Computed values

Ta3Nb8 [C2/m], neutral Nb vacancy (next to 4 Nb and 4 Ta), 33-atom cell by PBEsol → D(E) averaged from about 0.4 eV below to about 0.4 eV above E<sub>F</sub> 1.311 states/eV per atom
Ba<sub>6</sub>PdN [C2/m], neutral vacant Ba site (Va<sub>Ba</sub>) (14-fold site), supercell size: 32 atoms by HSE06 → D(E) averaged from about 0.4 eV below to about 0.4 eV above E<sub>F</sub> 0.812 states/eV per atom
TaMo<sub>3</sub>Ge<sub>4</sub>Si<sub>4</sub> [Pm], neutral vacant Si site (Va<sub>Si</sub>) (next to 3 Ge, 3 Mo, 2 Si and 2 Ta), supercell size: 24 atoms by r²SCAN → D(E) averaged from about 0.4 eV below to about 0.4 eV above E<sub>F</sub> 0.383 states/eV per atom
TaMoSe<sub>2</sub>Te<sub>2</sub> [P3m1] by PBEsol → D(E) averaged from about 0.4 eV below to about 0.4 eV above E<sub>F</sub> 0.491 states/eV per atom
La<sub>2</sub>Cu<sub>3</sub>Ga [Fmmm], Pd on the Cu site (Pd<sub>Cu</sub>) (site 2 of 2), 16.7% Pd substitution by PBEsol → D(E) averaged from about 0.4 eV below to about 0.4 eV above E<sub>F</sub> 0.782 states/eV per atom
Ti2Nb2GaC3 [P63/mmc], Zr substituting for Ti, 8.33% Zr by r²SCAN → D(E) averaged from about 0.4 eV below to about 0.4 eV above E<sub>F</sub> 0.427 states/eV per atom
Pd<sub>3</sub>Sn<sub>2</sub>S<sub>2</sub> [I2<sub>1</sub>3], Sb on the Sn site (Sb<sub>Sn</sub>), substituted fraction x = 1/8 by PBEsol → D(E) averaged from about 0.4 eV below to about 0.4 eV above E<sub>F</sub> 0.360 states/eV per atom
HfTiPd<sub>2</sub>Ge<sub>4</sub> [P4mm] by r2SCAN+SOC → D(E) averaged from about 0.4 eV below to about 0.4 eV above E<sub>F</sub> 0.545 states/eV per atom
La<sub>3</sub>Cu [Pnma], K on the La site (K<sub>La</sub>) (15-fold site), substituted fraction x = 1/24 by WC → D(E) averaged from about 0.4 eV below to about 0.4 eV above E<sub>F</sub> 1.340 states/eV per atom
HfNb3CN2 [C2], Sb substituting for Nb (site 3 of 3), 1 in 15 by r2SCAN+SOC → D(E) averaged from about 0.4 eV below to about 0.4 eV above E<sub>F</sub> 0.374 states/eV per atom
HfTiRu6C [F-43m] by r²SCAN → D(E) averaged from about 0.4 eV below to about 0.4 eV above E<sub>F</sub> 0.923 states/eV per atom, ΔH<sub>mix</sub> relative to Hf<sub>2</sub>Ru<sub>6</sub>C (Fm-3m) and Ti<sub>2</sub>Ru<sub>6</sub>C (Fm-3m) 9.628 meV per atom
In<sub>3</sub>Te<sub>4</sub> [C2/m] by rev-vdW-DF2 → D(E) averaged from about 0.4 eV below to about 0.4 eV above E<sub>F</sub> 0.283 states/eV per atom
Nb6SnWS16 [Pm] by MS-PBEl (remark: doubtful: the average over energy may be far from the value at the Fermi level itself, and can even change the other way) → D(E) averaged from about 0.4 eV below to about 0.4 eV above E<sub>F</sub> 0.613 states/eV per atom
SrAu2Ag2 [I4/mmm], Pb substituting for Ag, 1 in 10 by rev-vdW-DF2 → D(E) averaged from about 0.4 eV below to about 0.4 eV above E<sub>F</sub> 0.368 states/eV per atom
V<sub>2</sub>W<sub>5</sub>Mo<sub>5</sub> [C2/m] by HSE06 → D(E) averaged from about 0.4 eV below to about 0.4 eV above E<sub>F</sub> 0.362 states/eV per atom
Cu<sub>7</sub>P [Fm-3m], neutral P antisite on the Cu site (P<sub>Cu</sub>) (next to 10 Cu and 2 P), supercell size: 32 atoms by HSEsol → D(E) averaged from about 0.4 eV below to about 0.4 eV above E<sub>F</sub> 0.239 states/eV per atom